Calculated properties

Formula; Space group; Functional; Colour CIELAB (L*); Colour CIELAB (a*); Colour CIELAB (b*); Colour CIELAB (C*)
Ba5Rh2Ag; I4/mcm; DFT-r2SCAN; 77; 3; -2; 4